DFT results

- CaAl2As2 (space group R-3m, No. 166), +1.8% shear deformation between [1-100] and [11-20]: HSE06 mean nearest-neighbour (NN) spacing 2.602 angstrom, minimum distance from Ca to its nearest neighbors 2.988 angstrom, longest Ca bond length in the first coordination shell 3.023 angstrom
- KLiSe (space group P4/nmm, No. 129): r2SCAN conduction-band effective mass 0.30 m0
- MgCd3O4 (space group Cmmm, No. 65), ordered, space group Immm: r2SCAN0 computed Eg 2.41 eV
- CuPN2 (space group I-42d, No. 122), (100) biaxial strain, ε = +0.8%: GW (G₀W₀@HSE06) computed Eg 3.41 eV